[HLE17] orthorhombic AlOBr in Pmmn: hole mass (harmonic mean over directions) = 1.381 m_e
[HSE06 hybrid DFT] trigonal Y3Zn2Ga in P-3m1: lowest optical phonon at the zone centre (negative if imaginary) = 88.76 cm⁻¹